Calculated properties

Crystal & Space group & System & Method & Density of states within about 0.4 eV of the Fermi level [states/eV per atom] \\
\hline
HfPt$_5$Al & P4/mmm & Ni incorporated on the Pt sublattice (11-fold site), substitution level 1/20 & HSE06 & 0.244 \\
BaSrGe$_3$ & C2/c & Al incorporated on the Ge sublattice (site 2 of 3), substitution level 1/18 & rev-vdW-DF2 & 0.449 \\
Zr$_2$Ti$_2$VC$_5$ & R-3m & P incorporated on the C sublattice (next to 3 Ti and 3 Zr), substitution level 1/20 & HSE06 & 0.180 \\
NbAu & Cmme & Mo incorporated on the Nb sublattice, substitution level 1/16 & PBEsol & 0.614 \\